{"compound": "RbMgSb(100) surface", "space_group": "#129", "system": "film thickness 12.1 Å", "method": "r2SCAN+D3(BJ)", "valence band maximum below the vacuum level [eV]": 3.6}